| formula | symmetry | theory | highest zone-centre vibration of the computed cell [cm⁻¹] |
|---|---|---|---|
| monoclinic ClCsKO2 | Cm | r2SCAN | 1199 |
| tetragonal B2PbS4 | I422 | r2SCAN | 778.4 |